Computed values

formula; case; method; remark; activation barrier (from the adsorbed state) [eV]; transition-state energy (relative to the separated reactants) [eV]; reverse barrier (from the adsorbed products) [eV]
α-cristobalite SiO2(101) with 4.9 Q3 silanols (single Si-OH) per nm²; "reaction O-GaCl2* + Sb(SiMe3)3 → O-GaCl(Sb(SiMe3)2)* + SiMe3Cl (ligand swap with a co-reactant; following O-H* + GaCl3 → O-GaCl2* + HCl; the grafted Ga is bonded to one O and one OH of the surface), 1.63 nm² cell"; r2SCAN+rVV10; not checked against measurements; 1.29; -0.15; 1.08